crystal	symmetry	case	theory	remark	VBM depth below vacuum [eV]
Al8S3Se3Te2	Cm, no. 8	2D sheet, 2 layers thick	LDA	doubtful	5.42